Calculated properties

- reaction AlH3(N(CH3)3)* → AlH2(N(CH3)3)* + H* on Al-terminated γ-TiAl(110): rev-vdW-DF2 d(Al–H) at the transition state for the bond being cleaved 2.28 angstrom, abs(ν_imag) at the TS, rigid slab 478 cm^-1, net charge on the adsorbate at the saddle point (Bader partitioning) -1.54 e, change in forward activation energy on including zero-point energy -0.07 eV